First-principles data

| formula | space group | case | functional | result |
|---|---|---|---|---|
| orthorhombic AgNiCoO₄ | Pna2₁ | - | HSEsol | volume 11 Å³/atom |
| orthorhombic HoCoSi | Pnma | (101) slab, nonmagnetic calculation | DFT (PBEsol) | work function 3.0 eV |
| monoclinic CaTh₂CuAs₃Te | C2 | - | r2SCAN meta-GGA | density 7.68 g/cm³; energy above competing phases 169 meV/atom; cohesive energy 4.82 eV/atom |
| hexagonal MgNi₃Rh₃P₄ | P6̄m2 | - | r2SCAN meta-GGA | formation energy -0.7 eV/atom |